{"formula": "K₂CuIrH₆", "sg": "No. 164", "xc": "LDA", "second-order elastic constant C33 [GPa]": 187.3, "second-order elastic constant C44 [GPa]": 3.46, "ν (Hill average)": 0.298}
{"formula": "In₂AsSb", "sg": "No. 6", "case": "neutral antisite Sb on the In sublattice (site 3 of 6), 24-atom supercell", "xc": "HSE", "calculated energy gap between occupied and unoccupied states [eV]": 0.041}
{"formula": "MgYPd4Sn2", "sg": "R-3m", "case": "(11-20) surface, 11.5 Å film", "xc": "r2SCAN+D3(BJ)-ATM", "E_vac − EF [eV]": 3.85}
{"formula": "Y₅RuCu₄(110)", "sg": "No. 123", "case": "9.6 Å thick", "xc": "r²SCAN", "mean nearest-neighbour distance [angstrom]": 2.818, "film thickness measured between the outermost atomic centers [angstrom]": 7.554, "shortest nearest-neighbor distance [angstrom]": 2.760}
{"formula": "AgAuSnS₂Te", "sg": "No. 9", "xc": "GGA-PBEsol", "directionally averaged hole effective mass (harmonic mean) [m0]": 0.470}
{"formula": "W₂Si", "sg": "No. 140", "case": "neutral Si-site vacancy, Si-rich environment, 24 atoms per supercell", "xc": "HSE", "remark": "doubtful: it includes the strain energy of another functional's geometry", "ΔEf [eV]": 2.15}
{"formula": "MnFe₉CoPt", "sg": "No. 99", "case": "neutral Fe-site vacancy (site 3 of 6), 24-atom simulation cell, with respect to the elemental phases", "xc": "PET-OMat-S (machine-learned potential)", "ΔEf [eV]": 2.09}
{"formula": "InGaSe₂", "sg": "No. 187", "case": "Se-site Br (site 2 of 4), 1 out of 24", "xc": "r2SCAN+D4", "remark": "doubtful", "substitution energy E_sub [eV]": 1.09}
{"formula": "MgPtNiAl", "sg": "No. 216", "case": "neutral Pt-site vacancy, 32-atom supercell", "xc": "r²SCAN", "D(E) averaged from about 0.4 eV below to about 0.4 eV above EF [states/eV per atom]": 0.429}
{"formula": "potassium aurate(100)", "sg": "No. 63", "case": "8.7 Å thick", "xc": "HSE", "mean nearest-neighbour distance [angstrom]": 2.146, "film thickness measured between the outermost atomic centers [angstrom]": 6.526, "shortest nearest-neighbor distance [angstrom]": 1.986}
{"formula": "Ir₃Co", "case": "slab model of the (100) surface, ~8 Å thick, outermost Co replaced by Rh", "xc": "PBEsol+DMFT", "largest long-lived d-shell local moment in the paramagnetic state [μB]": 0.526, "max. instantaneous d moment [μB]": 1.564, "quasiparticle mass renormalization": 1.181}
{"formula": "zinc-blende cadmium sulfide", "xc": "r²SCAN", "calculated band gap [eV]": 1.53, "experimental value": "band gap 2.4 eV (sphalerite)"}
{"formula": "Ti₃Cu₃S₈", "sg": "No. 166", "case": "neutral antisite Ti on the Cu sublattice (4-fold site), 28-atom supercell", "xc": "GGA-PBEsol", "D(E) averaged from about 0.4 eV below to about 0.4 eV above EF [states/eV per atom]": 0.458}
{"formula": "Hg₄ZnSe₄Te", "sg": "No. 44", "xc": "PET-OMAD-S (machine-learned potential)", "G_Hill [GPa]": 14.88, "Hill-averaged Young's modulus [GPa]": 40.58, "ν (Hill average)": 0.364, "polycrystalline longitudinal sound velocity [km/s]": 3.020, "polycrystalline transverse sound velocity [km/s]": 1.398, "elastic Debye temperature θD [K]": 153.3}
{"formula": "WMoSSe₃", "sg": "No. 26", "case": "2D sheet, 2-layer slab", "xc": "rVV10", "calculated band gap [eV]": 1.08}
{"formula": "FeCoPdNi", "sg": "No. 99", "xc": "GGA-PBEsol", "average volume per atom [Å3/atom]": 11.8}